crystal  space group  theory  remark  mixing enthalpy with respect to Fm-3m Rb2LiHgF6 and Fm-3m K2LiHgF6 [meV atom⁻¹]
HgLiRbKF6  F-43m, #216  GGA-PBEsol  doubtful: the cell and its end members may not have kept one structure  1.020